Simulation summary

* Li$_{2}$BaZnAs$_{2}$ [C2/m]: DFT (PBE) mass density 4.58 g cm⁻³, signed distance to the hull of all other phases (positive above) 36 meV atom⁻¹, E$_{coh}$ 2.79 eV per atom
* Na$_{3}$Mg$_{2}$HgAs$_{3}$ [P4/nmm]: DFT (r2SCAN) mass density 4.30 g cm⁻³, signed distance to the hull of all other phases (positive above) 35 meV atom⁻¹, E$_{coh}$ 2.36 eV per atom, DOS at E$_{F}$ 0.022 per eV per atom
* KLi5O3 [Pmma]: DFT (PBE) E$_{f}$ -1.55 eV per atom
* Sn$_{4}$GeTe$_{4}$Se [R3m]: r2SCAN+rVV10 E$_{f}$ -0.25 eV per atom
* Sr$_{4}$Ni$_{3}$O$_{9}$ [C2]: DFT (r2SCAN) magnetic moment 0.00 μ_B/atom
* Ir$_{2}$VGa [I4/mmm]: DFT (r2SCAN) magnetic moment 0.07 μ_B/atom
* Tl$_{5}$InTe$_{4}$ [P-1]: r2SCAN+rVV10 magnetic moment 0.00 μ_B/atom
* LaOs$_{3}$B$_{2}$ [P6/mmm]: DFT (r2SCAN) calculated bandgap energy 0.00 eV
* La$_{2}$CCl$_{2}$ [P-3m1], non-spin-polarized: DFT (PBE) E$_{f}$ -1.40 eV per atom
* ordered Rb$_{0.5}$Na$_{0.5}$O [Pnma]: DFT (r2SCAN) E$_{f}$ -1.12 eV per atom
* Zn$_{2}$GaCr$_{3}$Se$_{8}$ [R-3m]: DFT (r2SCAN) volume 21.1 Å³/atom
* GdNbO4 [C2/c]: DFT (r2SCAN) magnetic moment 0.00 μ_B/atom